crystal  space group  method  result
TlNi2SbO6  R3, #146  r2SCAN+U  mh* (ab plane) 6.3 m0; c-axis hole effective mass 10 m0
C8H5F3N2O  P-1  r2SCAN+rVV10  hole effective mass along a direction 5° from [011] 2.2 m0; hole effective mass along a direction 16° from [1−11] 3.9 m0; hole effective mass at 11° from the a* axis 6.6 m0
CuCo2F6  P42/mnm, #136  r2SCAN+U  mh* (ab plane) 16 m0
Ho2CrO6  C2/c, #15  r²SCAN  hole effective mass along b 1.8 m0; hole effective mass at 6° from the c axis 2.8 m0; hole effective mass at 6° from the a* axis 12 m0